Computed values

With DFT-LDA, we obtain for V5Se4 (I4/m) (on the lattice of Ta5Se4) a theoretical electronic band gap of 0.00 eV.
Calculations on Y2Zn2In (P4/mbm) with v2-sregTM yield a theoretical electronic band gap of 0.00 eV.
Calculations on Ti2TaAl3 (Cmmm, #65) (ε_[100] = -1.2%, uniaxial) with DFT-LDA yield a theoretical electronic band gap of 0.00 eV.
Calculations on La4Zn4InGa3 (Pm, #6) with HSE06 hybrid DFT yield a theoretical electronic band gap of 0.00 eV.